| Compound | Symmetry | Method | Electrons per atom (filled shells, O 2p) | Band centre from the valence band top (filled shells, O 2p) [eV] |
|---|---|---|---|---|
| tetragonal TiAcNaO₄ | P4/nmm | r2SCAN meta-GGA | 4.9 | -1.88 |